compound & case & functional & remark & log₁₀[r(1 Torr, 25 °C)/s⁻¹] for reaction from the gas phase (r per free site) & log₁₀[r(1 Torr, 250 °C)/s⁻¹] for reaction from the gas phase (r per free site) & log₁₀[r(1 Torr, 600 °C)/s⁻¹] for reaction from the gas phase (r per free site) & log10 of the rate constant in s⁻¹ for passage from the adsorbed state through the TS at 25 °C & log10 of the rate constant in s⁻¹ for passage from the adsorbed state through the TS at 250 °C \\
\hline
a-SiO$_2$ with 4.1 F atoms/nm² & etch step (*O)3SiF + CF2(g) → (*O)2SiF-CF2-*O (CF2 inserting into the Si-O back bond), before the step the site Si has bonds of 1.56 (to F) and 1.61, 1.62 and 1.64 Å (to O), of which the 1.62 Å one breaks, 1.45 nm² slab cell & transition-state theory on HSE06-D3(BJ)//r²SCAN+rVV10 with a CCSD(T) cluster correction & r2SCAN+rVV10 missed its lab check on barriers; one patch of a glass that a learned potential made; one site of one small amorphous model; the surface is metastable, as it has a lower form & -13.0 & -7.0 & -3.7 & -6.1 & 1.2 \\